{"compound": "Ag₂SiS₃", "space_group": "P2₁/c", "system": "(100) facet, terminated by Ag over S, from the bulk band edges", "method": "HSE06", "electron affinity χ [eV]": 3.63}
{"compound": "ordered Mg₀.₇₅Zn₀.₂₅O", "space_group": "Cm", "system": "(111̄) facet, terminated by Mg₂O₂ over MgZnO₂, from the bulk band edges", "method": "r2SCAN", "electron affinity χ [eV]": 2.29}